| formula | functional | shortest distance to an Hf atom at the transition state of the lowest-barrier hop [angstrom] | Δz from the clean surface's topmost atom, at the saddle point of the hop with the lowest activation energy [angstrom] | abs(μ$_{spin}$) on the adatom (Hirshfeld, easiest-hop saddle) [Bohr magnetons] |
|---|---|---|---|---|
| Re adatom on Hf(0001) | GGA-PBEsol | 2.49 | 1.71 | 0.00 |